N on Ga's site in wurtzite GaN in P63mc (charge +1, C3v symmetry) was studied in DFT-r2SCAN, where its interatomic distance d_N–N from the defect N, averaged over 3 adjacent N atoms equals 1.492 Å and its total spin magnetic moment equals 1 Bohr magnetons.